Computed values

r2SCAN meta-GGA run on monoclinic HfO2 (P21/c), C on O's site next to W on Hf's site (remark: C_O–W_Hf can rearrange into a lower defect) finished: lowest energy found at a separation of 3.57 Å relative to the nearest-neighbor pair (charge state 0) = 3.48 eV, lowest energy found at a separation of 3.73 Å relative to the nearest-neighbor pair (charge state 0) = 3.62 eV, lowest energy found at a separation of 3.92 Å relative to the nearest-neighbor pair (charge state 0) = 3.34 eV, lowest energy found at a separation of 4.28 Å relative to the nearest-neighbor pair (charge state 0) = 3.56 eV, lowest energy found at a separation of 4.52 Å relative to the nearest-neighbor pair (charge state 0) = 3.42 eV, lowest energy found at a separation of 4.77 Å relative to the nearest-neighbor pair (charge state 0) = 3.52 eV
r2SCAN meta-GGA run on 4H-SiC (P63mc), B on Si's site next to F on C's site finished: lowest energy found at a separation of 3.61 Å relative to the nearest-neighbor pair (charge state +2) = 1.83 eV
r2SCAN meta-GGA run on monoclinic ZrO2 (P21/c), La on Zr's site next to Nb on Zr's site finished: lowest energy found at a separation of 4.56 Å relative to the nearest-neighbor pair (charge state 0) = 0.21 eV
r2SCAN meta-GGA run on hexagonal GaN, zinc substituting for gallium paired with silicon substituting for gallium finished: lowest energy found at a separation of 4.5 Å relative to the nearest-neighbor pair (charge state 0) = 0.21 eV